Q: What does r²SCAN give for Na2TaNbO4 in P-6m2?
A: The density is 7.30 g/cm3, the E_hull (compound itself excluded from the hull) is 22 meV/atom and the cohesive energy is 5.93 eV per atom.

Task: estimate the r²SCAN result for Sc2PdGe3 in P63/mmc.
Answer: density 6.30 g/cm3, E_hull (compound itself excluded from the hull) 111 meV/atom, cohesive energy 4.65 eV per atom and D(EF) 0.31 per eV per atom

Q: What does r²SCAN give for MgZrTc4 in P63mc?
A: The density is 8.48 g/cm3, the cohesive energy is 5.58 eV per atom and the D(EF) is 0.918 per eV per atom.

Q: What does r2SCAN+U give for Mg2FeGaAl2O8 in P2221?
A: The density is 4.22 g/cm3 and the E_hull (compound itself excluded from the hull) is 30 meV/atom.

Task: estimate the r²SCAN result for LuFe3CoAs12 in R-3.
Answer: density 7.70 g/cm3, E_hull (compound itself excluded from the hull) 43 meV/atom and cohesive energy 3.68 eV per atom

Q: What does r²SCAN give for CuSc2Te4 in Fd-3m?
A: The density is 5.47 g/cm3, the E_hull (compound itself excluded from the hull) is 30 meV/atom, the cohesive energy is 4.03 eV per atom and the D(EF) is 0.34 per eV per atom.

Q: What does r2SCAN+rVV10 give for trifluoroamine oxide (NOF3) in P63mc?
A: The density is 2.17 g/cm3, the E_hull (compound itself excluded from the hull) is 7 meV/atom and the cohesive energy is 2.66 eV per atom.

Q: What does r²SCAN give for LiVSe2 in P63/mmc?
A: The density is 5.01 g/cm3, the E_hull (compound itself excluded from the hull) is 58 meV/atom and the cohesive energy is 3.94 eV per atom.

Q: What does r²SCAN give for InGa2N3 in Cc?
A: The density is 6.46 g/cm3, the E_hull (compound itself excluded from the hull) is 37 meV/atom and the cohesive energy is 4.15 eV per atom.

Task: estimate the r2SCAN+rVV10 result for vanadium dioxide fluoride (VO2F) in Pmmn.
Answer: density 3.29 g/cm3, E_hull (compound itself excluded from the hull) 77 meV/atom and cohesive energy 5.47 eV per atom

Q: What does r²SCAN give for Li2CaSi in Fm-3m?
A: The density is 1.93 g/cm3, the E_hull (compound itself excluded from the hull) is 16 meV/atom and the cohesive energy is 2.85 eV per atom.

Q: What does r2SCAN+rVV10 give for tetragonal WSi2 in I4/mmm?
A: The density is 9.95 g/cm3, the E_hull (compound itself excluded from the hull) is -107 meV/atom, the cohesive energy is 6.34 eV per atom and the D(EF) is 0.06 per eV per atom.
As measured, WSi2 (I4/mmm) has a density of 9.88 g/cm³ (tetragonal MoSi2 type).